r²SCAN predicts that interstitial oxygen near the interface between amorphous HfO₂ and the underlying amorphous In₃GaZn₂O₈ (1.8 Å into the amorphous In3GaZn2O8 from interface 1, bonded to 1 Hf + 1 O at charge +2, bonded to 1 Hf + 2 Zn at charge -2) (remark: one site in one model; the glass itself may hold the carrier; its depth differs with its charge; the same calculation in HSE06 missed its lab check) has a (0/-2) charge transition level above the a-In₃GaZn₂O₈ VBM of 0.65 eV.
HSE predicts that an O vacancy with added H near the interface of amorphous Al2O3 on amorphous In3GaZn2O8 (1.3 Å into the amorphous In3GaZn2O8 from interface 1) (remark: one site in one model; one charge is only metastable; the glass itself may hold the carrier; the passivant doesn't stay bonded at the defect; includes a wider rearrangement of the stack; this method missed its lab check) has a (+3/+1) charge transition level above the a-In₃GaZn₂O₈ VBM of 2.67 eV.